Computed values

r²SCAN+D3(BJ) gives rhombohedral SiSbSe3 (R-3) a lattice constant a of 6.691 Å, a lattice constant c of 20.36 Å, a density of 4.882 g/cm³, a mean distance to the nearest neighbour of 2.409 Å and a mean distance from Si to its 4 nearest neighbours of 2.286 Å.

optB88-vdW predicts that Nb substituting for Pt (site 1 of 2) in SnPt3Se8 (P-3m1) (1 in 9) (remark: doubtful: it includes the strain energy of another functional's geometry) has a substitution energy of -0.4 eV.

hybrid DFT (HSE06) predicts that tetragonal CrPd8 (I4/mmm) (remark: not the ground state) has a net magnetic moment of 0.2 μB per atom.

BLYP predicts that a Cr dopant on a Si site in zircon (ZrSiO4) (1 in 8) (remark: doubtful: it includes the strain energy of another functional's geometry) has a substitution energy of 2.5 eV.

CAM-B3LYP gives a H dopant on an O site (6-fold site) in tetragonal BaMgO2 (P4/nmm) (1 in 16) (remark: doubtful: the cell isn't fully relaxed) a calculated widest gap near the Fermi level of 4.984 eV, a calculated gap between filled and empty levels of 0.000 eV, a net spin moment of the cell of 0.500 μB and a largest spin moment on one atom of 0.024 μB.

vdW-DF3-opt1 gives Cl substituting for Se in a sheet of HfSe2 (1 in 32) a work function of 5.1 eV.

MACE-MPA-0 (machine-learned potential) predicts that monoclinic BaCuSbSe3 (P2_1/m) has a formation energy of -0.8 eV per atom.

DFT (r2SCAN) predicts that Cd substituting for Sn in Ti6PtSn2 (P-62m) (1 in 6) has a lattice constant a of 7.598 Å, a lattice constant c of 3.256 Å, a mean distance from the doped site to its 9 nearest neighbours of 2.873 Å and a change in volume per atom of -0.192 %.

MS2 predicts that neutral interstitial N in rhombohedral YSiO (R-3m) (24-atom cell, from the pure elements) (remark: doubtful: it includes the strain energy of another functional's geometry) has a formation energy of 0.9 eV.

hybrid DFT (HSE06) predicts that a tetragonal MgHfZrPd(110) slab (P4mm) (9.2 Å film) has a work function of 3.8 eV.

rMS-RPBEl gives Bi substituting for Sn (next to 3 Ni and 3 Pd) in PdAuNiSn2 (P3m1) (1 in 12) a density of states within about 0.4 eV of the Fermi level of 0.374 states/eV per atom.

DFT-PBEsol gives a Ga dopant on a Ti site in tetragonal dititanium carbide (Ti2C) (I4_1/amd) (1 in 16) a substitution energy of 2.1 eV.